Computed values

Al(C2H5)(dmap) adsorbed on Al/Cu-terminated θ-CuAl2(101), dmap: 1-dimethylamino-2-propoxide
functional: rev-vdW-DF2
d_C–O of the adsorbed species: 1.45 Å
d_Al–N of the adsorbed species: 2.09 Å
d_max(C-N) within the adsorbate: 1.49 Å